First-principles data

[r2SCAN+rVV10] NaCl(100) (Fm-3m)/PbSe(100) (Fm-3m) interface: work of separation per unit area = 0.27 J/m², closest atomic contact across the interface = 3.21 angstrom, interfacial dipole energy = -0.26 eV
[HSE] As substituting for Ge or Si at the Ti5Si3(0001)/Si0.5Ge0.5(111) interface, sheet concentration of 1.88×10¹⁴ atoms/cm² (remark: another sort of site lies lower; an idealized interface; the same calculation in r2SCAN failed its lab check): n-type SBH = 0.60 eV, hole barrier height = 0.32 eV
[a dielectric-dependent hybrid + spin-orbit coupling] PbZrxTi1−xO3 (x = 0.5)/LaGaxIn1−xO3 (x = 0.5) heterostructure (substrate: PrScO3(001)): VBM of the first layer relative to the second layer = 1.077 eV, calculated band gap E_g of the first layer = 3.159 eV, calculated band gap E_g of the second layer = 5.270 eV
[r2SCAN+rVV10 with HSE06 band edges] R-3m GaGeTe(0001) on P42/nmc Zn3P2(101): VBM of the film relative to the substrate = -0.49 eV, CBM of the film relative to the substrate = -0.85 eV
[r²SCAN] a-SiO2/mostly crystalline HfO2 interface with a layer of P oxide at a coverage of 3.6×10¹⁴ cations/cm² (remark: a learned potential made the glass; this method failed its lab check): V_t shift = -0.430 V, thickness increase = 2.062 angstrom, energy difference ΔE per cation relative to the parent oxide crystal = -0.818 eV
[r2SCAN+rVV10] LaYO3(100) (Pnma)/Ag(110) (Fm-3m) interface (remark: this method missed its lab check): electronic contribution to the film's out-of-plane dielectric constant = 4.32
[HSE] CdZnTe2(112) (P-4m2) [zincblende (110)]/AgInTe2(110) (I-42d) interface, coincidence cell 2 (remark: not checked against measurements): VBM of the film relative to the substrate = -0.20 eV, CBM of the film relative to the substrate = 0.53 eV
[r2SCAN+rVV10] BaTiO3(100) (Amm2)/HfPdSn(100) (F-43m) interface: work of separation per unit area = 1.47 J/m², closest atomic contact across the interface = 2.01 angstrom, interfacial dipole energy = -0.32 eV
[r2SCAN+rVV10] Ce(001) on top of anti-rutile-structured Ti2N(101): interface separation energy = 2.98 J/m², work of adhesion (capped at twice the metal surface energy) = 2.92 J/m², contact angle = 0 deg, interfacial distance = 1.90 angstrom
[r2SCAN+rVV10] LaCuOS(001) (P4/nmm)/SrBi2Ta2O9(100) (Cmc21) interface: closest atomic contact across the interface = 1.95 angstrom, interfacial dipole energy = -1.16 eV
[r2SCAN+rVV10 with HSE06 band edges] MgO(100) (Fm-3m) with a Ti5Si4(001) (P41212) overlayer (remark: this method failed a lab check: a barrier's change between two metals on one substrate): φ_Bn = 2.61 eV, φ_Bp = 4.08 eV
[r2SCAN+rVV10] LiZn(111) (Fd-3m)/PbTiO3(100) (P4mm) interface: closest atomic contact across the interface = 1.99 angstrom, interfacial dipole energy = -0.60 eV
[r2SCAN+rVV10] Pd(111) on YF3(111) (β-YF3 structure) (remark: this method failed a lab check: a work of adhesion's change between two substrates): interface separation energy = 0.63 J/m², work of adhesion (capped at twice the metal surface energy) = 0.63 J/m², contact angle = 132 deg
[r2SCAN+rVV10] Cu2HgSiSe4(110) (Pmn21)/ZrO2(101) (P42/nmc) interface: work of separation per unit area = 0.37 J/m², closest atomic contact across the interface = 1.99 angstrom, interfacial dipole energy = 0.03 eV
[r²SCAN] crystalline PtW electrode on a-Al2O3, with 4.5 O/nm² at the interface (remark: a learned potential made the glass; this method failed its lab check): eWF = 5.425 eV
[r2SCAN+rVV10 with HSE06 band edges] Al2O3(0001) (R-3c)/RuTe2(111) (Pa-3) interface: VBM of the film relative to the substrate = -0.15 eV, CBM of the film relative to the substrate = 7.35 eV